Computed values

crystal & space group & case & theory & result \\
\hline
Mo$_{2}$CoB$_{2}$ (100) & No. 71 & film 11.0 angstroms in thickness & r2SCAN+rVV10 & surface energy γ 4.48 J m-2 \\
Zr$_{3}$S (010) & No. 63 & film 10.0 angstroms in thickness & HSE06 & electronic DOS in a window of about ±0.2 eV centered on the Fermi energy 0.740 states/eV per atom \\